{"formula": "Mo3RuCo2Si3", "sg": "P3m1", "xc": "MACE-MPA-0 (machine-learned potential)", "c44 [GPa]": 37.00, "Poisson's ratio (Voigt–Reuss–Hill average)": 0.368, "longitudinal wave velocity of the polycrystalline aggregate [km/s]": 5.716, "polycrystalline transverse sound velocity [km/s]": 2.609, "elastic Debye temperature θD [K]": 353.8}
{"formula": "V8Ir", "sg": "I4/mmm", "xc": "SevenNet-l3i5 (machine-learned potential)", "c44 [GPa]": 64.20, "Poisson's ratio (Voigt–Reuss–Hill average)": 0.381, "longitudinal wave velocity of the polycrystalline aggregate [km/s]": 5.599, "polycrystalline transverse sound velocity [km/s]": 2.453, "elastic Debye temperature θD [K]": 343.4}
{"formula": "Nb4Co6GaGe", "sg": "P-6m2", "xc": "PET-OMat-S (machine-learned potential)", "c44 [GPa]": 67.09, "max. Γ phonon freq. (computed cell) [cm-1]": 360.3, "Poisson's ratio (Voigt–Reuss–Hill average)": 0.298, "longitudinal wave velocity of the polycrystalline aggregate [km/s]": 5.832, "polycrystalline transverse sound velocity [km/s]": 3.126, "elastic Debye temperature θD [K]": 438.6}
{"formula": "Cu2ZnBr4", "sg": "P-42m", "xc": "GFN1-xTB (tight binding)", "c44 [GPa]": 13.05, "Poisson's ratio (Voigt–Reuss–Hill average)": 0.328, "longitudinal wave velocity of the polycrystalline aggregate [km/s]": 2.798, "polycrystalline transverse sound velocity [km/s]": 1.415, "elastic Debye temperature θD [K]": 157.4}
{"formula": "Co2Pd7Ni5", "sg": "P3m1", "xc": "SevenNet-l3i5 (machine-learned potential)", "c44 [GPa]": 43.82, "Poisson's ratio (Voigt–Reuss–Hill average)": 0.356}
{"formula": "CsPbAs", "sg": "R3m", "xc": "PET-OMAD-S+D3(BJ) (machine-learned potential)", "c44 [GPa]": 19.49, "Poisson's ratio (Voigt–Reuss–Hill average)": 0.273, "longitudinal wave velocity of the polycrystalline aggregate [km/s]": 2.567, "polycrystalline transverse sound velocity [km/s]": 1.434, "elastic Debye temperature θD [K]": 146.4}
{"formula": "Cu2FeAlO4", "sg": "P-3m1", "xc": "PBEsol", "remark": "doubtful", "c44 [GPa]": 40.55, "Poisson's ratio (Voigt–Reuss–Hill average)": 0.354, "longitudinal wave velocity of the polycrystalline aggregate [km/s]": 6.843, "polycrystalline transverse sound velocity [km/s]": 3.249, "elastic Debye temperature θD [K]": 509.2}
{"formula": "Ba5Mg4Ga", "sg": "P4/mmm", "xc": "PBEsol", "c44 [GPa]": 20.60, "Poisson's ratio (Voigt–Reuss–Hill average)": 0.249, "longitudinal wave velocity of the polycrystalline aggregate [km/s]": 3.040, "polycrystalline transverse sound velocity [km/s]": 1.757, "elastic Debye temperature θD [K]": 173.5}
{"formula": "Ta4W5", "sg": "I4/mmm", "xc": "PET-OMAD-S (machine-learned potential)", "c44 [GPa]": 79.97, "Poisson's ratio (Voigt–Reuss–Hill average)": 0.349, "longitudinal wave velocity of the polycrystalline aggregate [km/s]": 4.327, "polycrystalline transverse sound velocity [km/s]": 2.082, "elastic Debye temperature θD [K]": 273.8}
{"formula": "Ta3Cu2", "sg": "I4/mmm", "xc": "EAM (force field)", "c44 [GPa]": 66.96, "Poisson's ratio (Voigt–Reuss–Hill average)": 0.349}
{"formula": "V4SbSe8", "sg": "F-43m", "xc": "PBEsol", "c44 [GPa]": 20.25, "largest atomic spin magnetic moment [μB]": 0.853, "Poisson's ratio (Voigt–Reuss–Hill average)": 0.351, "longitudinal wave velocity of the polycrystalline aggregate [km/s]": 3.852, "polycrystalline transverse sound velocity [km/s]": 1.845, "elastic Debye temperature θD [K]": 225.6}
{"formula": "IrCo4Ni2", "sg": "R3m", "xc": "MACE-MPA-0 (machine-learned potential)", "c44 [GPa]": 95.04, "Poisson's ratio (Voigt–Reuss–Hill average)": 0.284, "longitudinal wave velocity of the polycrystalline aggregate [km/s]": 5.794, "polycrystalline transverse sound velocity [km/s]": 3.183, "elastic Debye temperature θD [K]": 464.6}
{"formula": "AgCu7", "sg": "I4/mmm", "xc": "MACE-MPA-0 (machine-learned potential)", "c44 [GPa]": 69.64, "Poisson's ratio (Voigt–Reuss–Hill average)": 0.342, "longitudinal wave velocity of the polycrystalline aggregate [km/s]": 4.511, "polycrystalline transverse sound velocity [km/s]": 2.211, "elastic Debye temperature θD [K]": 316.0}
{"formula": "V5W4Ru", "sg": "P4/mmm", "xc": "SevenNet-0 (machine-learned potential)", "c44 [GPa]": 16.12, "Poisson's ratio (Voigt–Reuss–Hill average)": 0.442, "longitudinal wave velocity of the polycrystalline aggregate [km/s]": 4.637, "polycrystalline transverse sound velocity [km/s]": 1.494, "elastic Debye temperature θD [K]": 208.2}
{"formula": "MgScPt", "sg": "P-62m", "xc": "PET-OMat-S (machine-learned potential)", "c44 [GPa]": 40.10, "Poisson's ratio (Voigt–Reuss–Hill average)": 0.381, "longitudinal wave velocity of the polycrystalline aggregate [km/s]": 4.059, "polycrystalline transverse sound velocity [km/s]": 1.777, "elastic Debye temperature θD [K]": 223.2}
{"formula": "ScCrAs2", "sg": "R-3m", "xc": "SevenNet-l3i5 (machine-learned potential)", "c44 [GPa]": 55.90, "Poisson's ratio (Voigt–Reuss–Hill average)": 0.264, "longitudinal wave velocity of the polycrystalline aggregate [km/s]": 4.658, "polycrystalline transverse sound velocity [km/s]": 2.638, "elastic Debye temperature θD [K]": 329.3}
{"formula": "Co2PtRh12", "sg": "I4/m", "xc": "PET-OMat-S (machine-learned potential)", "c44 [GPa]": 162.3, "max. Γ phonon freq. (computed cell) [cm-1]": 224.5, "mixing enthalpy with respect to I4/m PtRh4 and I4/m CoRh4 [meV/atom]": 0.115, "Poisson's ratio (Voigt–Reuss–Hill average)": 0.257, "longitudinal wave velocity of the polycrystalline aggregate [km/s]": 5.634, "polycrystalline transverse sound velocity [km/s]": 3.220}
{"formula": "CaAuSb", "sg": "P63mc", "xc": "PET-MAD-S 1.6 (machine-learned potential)", "c44 [GPa]": 28.17, "Poisson's ratio (Voigt–Reuss–Hill average)": 0.261, "longitudinal wave velocity of the polycrystalline aggregate [km/s]": 3.297, "polycrystalline transverse sound velocity [km/s]": 1.876, "elastic Debye temperature θD [K]": 211.6}
{"formula": "Co7Pt", "sg": "Fm-3m", "xc": "PBEsol", "c44 [GPa]": 160.5, "largest atomic spin magnetic moment [μB]": 1.763, "mixing enthalpy (reference states: Co and Pt, both in space group Fm-3m) [meV/atom]": -10.72, "Poisson's ratio (Voigt–Reuss–Hill average)": 0.292, "longitudinal wave velocity of the polycrystalline aggregate [km/s]": 5.797, "polycrystalline transverse sound velocity [km/s]": 3.144}
{"formula": "Li2TiF6", "sg": "P-31m", "xc": "SevenNet-0 (machine-learned potential)", "c44 [GPa]": 31.53, "Poisson's ratio (Voigt–Reuss–Hill average)": 0.263, "longitudinal wave velocity of the polycrystalline aggregate [km/s]": 5.671, "polycrystalline transverse sound velocity [km/s]": 3.217, "elastic Debye temperature θD [K]": 483.6}
{"formula": "Ag5Cu3", "sg": "I4mm", "xc": "MACE-MPA-0 (machine-learned potential)", "c44 [GPa]": 47.74, "Poisson's ratio (Voigt–Reuss–Hill average)": 0.358, "longitudinal wave velocity of the polycrystalline aggregate [km/s]": 3.741, "polycrystalline transverse sound velocity [km/s]": 1.761, "elastic Debye temperature θD [K]": 234.9}
{"formula": "Hf4RhCu", "sg": "P4/mmm", "xc": "PET-OMAD-S (machine-learned potential)", "c44 [GPa]": 70.31, "Poisson's ratio (Voigt–Reuss–Hill average)": 0.325, "longitudinal wave velocity of the polycrystalline aggregate [km/s]": 3.820, "polycrystalline transverse sound velocity [km/s]": 1.945, "elastic Debye temperature θD [K]": 246.6}
{"formula": "Y3Sb2S", "sg": "P-3m1", "xc": "PET-OMat-S (machine-learned potential)", "c44 [GPa]": 55.13, "Poisson's ratio (Voigt–Reuss–Hill average)": 0.262, "longitudinal wave velocity of the polycrystalline aggregate [km/s]": 4.544, "polycrystalline transverse sound velocity [km/s]": 2.581, "elastic Debye temperature θD [K]": 285.4}
{"formula": "Ag5Cu4", "sg": "P-3m1", "xc": "SevenNet-0 (machine-learned potential)", "c44 [GPa]": 21.98, "Poisson's ratio (Voigt–Reuss–Hill average)": 0.386, "longitudinal wave velocity of the polycrystalline aggregate [km/s]": 3.833, "polycrystalline transverse sound velocity [km/s]": 1.654, "elastic Debye temperature θD [K]": 222.8}